Compound & Symmetry & Theory & Enthalpy of formation [eV/atom] \\
\hline
Al3GaS4Te2 & No. 8 & DFT (r2SCAN) & -0.87 \\